At the r2SCAN+rVV10 level, a shorted capacitor of wurtzite Al0.67Sc0.33N (0001) between Al(111) electrodes (8 cation planes thick, ordered alloy with zigzag chains of the rarer cation, fcc Al strained to fit the film, abrupt single-domain model, with 1/3 N added for each outermost cation at its top interface, polarized toward the top interface, at the interface that the polarization points away from) (remark: not checked against measurements; an electrode reconstructed) shows a N(film)–Al(electrode) contacts per unit interface area of 10.9 per nm², a minimum d(N–Al) across the interface (film N, electrode Al) of 1.92 angstrom, an average length of interfacial contacts between N atoms of the film and Al atoms of the electrode of 1.95 angstrom, a Sc(film)–Al(electrode) contacts per unit interface area of 14.5 per nm², a minimum d(Sc–Al) across the interface (film Sc, electrode Al) of 2.93 angstrom and an average length of interfacial contacts between Sc atoms of the film and Al atoms of the electrode of 3.24 angstrom.